Compound	Symmetry	System	Method	εzz (z normal to the (0001) plane) [%]
hexagonal CeYCo₆B₄	P6/mmm	-3% (0001) biaxial strain	DFT (PBEsol)	3.102
hexagonal Ta₄VN₅	P-6m2	-1.6% (0001) biaxial strain	DFT (r2SCAN)	0.571
rhombohedral ZrTa₆C₇	R-3m	-1.5% (0001) biaxial strain	DFT (PBEsol)	1.078
tetradymite-type Sb2SeTe2	R-3m	+0.75% biaxial strain in the (0001) plane	PBE+D3(BJ)	-0.850